[LAK on r²SCAN geometries] amorphous In-Ga-Zn oxide (In:Ga:Zn = 2:1:2), O atom (neighbours Zn at 2.02 Å (which has 3 O), In at 2.19 Å (6 O), In at 2.22 Å (5 O), In at 2.24 Å (6 O); 3.19 Å from the defect) at interstitial H (charge -1; as H on metal; nearest metals Zn at 1.6 Å, Ga at 1.8 Å, In at 3.0 Å, Zn at 3.5 Å and In at 3.5 Å) (remark: such values missed their lab check; a learned potential made the glass; usually not the lowest form at this charge; includes a lasting rearrangement of the glass): electric quadrupole coupling constant C_Q of the O-17 nucleus = 1.88 MHz, EFG asymmetry parameter η = 0.67